LAK on r²SCAN geometries run on amorphous In-Zn mixed oxide with a molar In-to-Zn ratio of 2:1, In atom (bonded to 5 O; 2.74 Å from the defect) at interstitial H (charge -1; as a hydroxyl; nearest metals Zn at 2.1 Å, Zn at 2.4 Å, In at 2.7 Å, In at 2.8 Å and In at 2.9 Å) (remark: such values missed their lab check, which had only other elements; a learned potential made the glass; it may ionize in a larger cell; metals trap two of the electrons, and in HSE06 such forms are almost never as stable as charge +1) finished: quadrupole coupling C_Q of ¹¹⁵In = -242 MHz
HSE06 on r²SCAN geometries run on a-In–Ga–Zn–O with cation ratio In:Ga:Zn = 1:2:1, In atom (with a share of the trapped electrons; neighbours O at 2.16, 2.24, 2.26, 2.48 and 2.49 Å; nearest metal Ga at 2.72 Å; 2.92 Å from the defect) at interstitial H (charge -1; as a hydroxyl; nearest metals Ga at 2.3 Å, Ga at 2.4 Å, In at 2.5 Å, Ga at 2.6 Å and In at 2.9 Å) (remark: such values missed their lab check, which had only other elements; a learned potential made the glass; metals trap two of the electrons, and in HSE06 such forms are almost never as stable as charge +1; includes a lasting rearrangement of the glass) finished: quadrupole coupling C_Q of ¹¹⁵In = -281 MHz, field-gradient asymmetry η = 0.22